Computed values

Compound & Space group & Theory & Distance to the next valence band of its spin [eV] \\
\hline
RbCuSbCl$_{6}$ & P1, No. 1 & r²SCAN+rVV10 & 0.08 \\
Ac$_{2}$CoFeO$_{6}$ (actinium cobalt iron oxide) & P4/mmm, No. 123 & r²SCAN+U & 0.00 \\
LaMn$_{3}$Ga$_{4}$O$_{12}$ (lanthanum manganese gallium oxide) & Im$\bar{3}$, No. 204 & r²SCAN+U & 0.00 \\
CoPt$_{3}$O$_{8}$ (cobalt platinum oxide) & R$\bar{3}$m, No. 166 & r²SCAN+rVV10 & 0.04 \\
Cs$_{4}$Ca$_{3}$PuCl$_{12}$ (cesium calcium plutonium chloride) & Im$\bar{3}$m, No. 229 & r²SCAN+rVV10 & 0.00 \\
Rb$_{2}$AgCuF$_{6}$ (rubidium silver copper fluoride) & Fm$\bar{3}$m, No. 225 & r2SCAN meta-GGA & 0.35 \\
Cs2ReBr6 & Fm-3m & r²SCAN+rVV10 & 0.13 \\
C$_{10}$H$_{6}$Cu$_{3}$N$_{16}$O$_{4}$ & P2$_{1}$/c, No. 14 & r²SCAN+rVV10 & 0.00 \\